Computed values

Hf3ZrS5Se3 in Pm
functional: r²SCAN+D3(BJ)
avg. interlayer spacing: 6.016 Å

Ge2SiN4 in Pm, C_N defect (site 1 of 8), 1 in 16
functional: LDA
remark: doubtful
net μ_spin per cell: 0.499 Bohr magnetons
maximum site-projected spin moment: 0.175 Bohr magnetons

Zn2HfO4 in Fd-3m, Vac_Zn (q = 0) defect, 28-atom cell, from the pure elements
functional: PBE
ΔEf: 5.3 eV

B1 MgTe, Vac_Te (q = 0) defect, 54-atom cell, Te-rich
functional: r²SCAN+D3(BJ)-ATM
ΔEf: 3.5 eV